DFT results

With r2SCAN+rVV10, we obtain for zinc-blende BP (F-43m) a magnetic moment of 0.0 μB per atom.
Calculations on HfTi2N4 (C2/m, monoclinic) with r²SCAN yield a crystal density of 7.60 g/cc, an energy relative to competing phases of 40 meV atom⁻¹, an E_coh of 6.71 eV/atom and a total density of states (TDOS) at EF of 0.07 per eV per atom.
With r2SCAN+U, we obtain for CuNb2F12 (P-1, triclinic) (remark: the magnetic order is undecided) a max. atomic moment of 0.83 μB, a magnetization of 0.06 T and a FM stabilisation energy against the most favourable competing order of -0.1 meV per magnetic atom.
Calculations on Sr2AlRu2VO10 (C2, monoclinic) with HSE yield a theoretical direct band gap of 1.78 eV.
Calculations on Co3Pt (Pm-3m) with r²SCAN yield a crystal density of 12.65 g/cc, an energy relative to competing phases of 33 meV atom⁻¹, an E_coh of 5.05 eV/atom and a total density of states (TDOS) at EF of 0.61 per eV per atom.
Calculations on BaAcGe3 (I-42d) (element: Li) with r²SCAN yield an average binding energy of interstitial Li of 0.02 eV, a mean lithium intercalation potential of 0.02 V, a volume expansion upon Li insertion of 5.8 % and a lithium uptake in atoms per formula unit of 1.
With r²SCAN, we obtain for CoNi4Rh6Be4Al (P4/mmm) (remark: the magnetic order is undecided) a max. atomic moment of 2.06 μB, a magnetization of 0.40 T, a magnitude of the spin polarization at the Fermi level of 41 % and a FM stabilisation energy against the most favourable competing order of 1 meV per magnetic atom.
With r²SCAN, we obtain for Zr2(BO4)(PO4) (I-4, tetragonal) a magnetic moment of 0.0 μB per atom.
With r²SCAN, we obtain for CrCoGa4 (P4/mmm, tetragonal) a crystal density of 7.20 g/cc, an energy relative to competing phases of 50 meV atom⁻¹, an E_coh of 3.38 eV/atom and a total density of states (TDOS) at EF of 0.32 per eV per atom.
With r²SCAN, we obtain for Y5VB6C3 (P3m1, trigonal) a cell volume per atom of 13 Å^3/atom.
Calculations on VTcO3 (R3c) with r²SCAN yield an elastic shear modulus of 75 GPa and a Young's modulus (Y) of 201 GPa.
With r2SCAN+rVV10, we obtain for HfTi4Se10 (P-3m1, trigonal) an incompressibility of 36 GPa.